{"compound": "Gd6FeCuCd", "space_group": "Immm, orthorhombic", "method": "r2SCAN", "largest atomic moment [μB]": 7.42, "magnetisation [T]": 2.21, "size of the spin polarisation at Fermi level [%]": 5}
{"compound": "Ba2ZnBi2", "space_group": "Ibam, orthorhombic", "method": "r²SCAN+rVV10", "net magnetic moment [μB/atom]": 0.0}